{"formula": "Tl₂HgTcCl₈", "sg": "P1̄, #2", "xc": "r2SCAN+rVV10", "VB1–VB2 splitting in the spin channel of the VBM [eV]": 0.03}
{"formula": "BaNiGe", "sg": "Pnma, #62", "xc": "DFT (r2SCAN)", "computed energy band gap [eV]": 0.00}